Calculated properties

| compound | symmetry | system | functional | density of states within about 0.4 eV of the Fermi level [states/eV per atom] |
|---|---|---|---|---|
| orthorhombic NiZrSi | #44 | point defect Hf_Zr (site 1 of 2), substitution level 1/8 | rev-vdW-DF2 | 0.582 |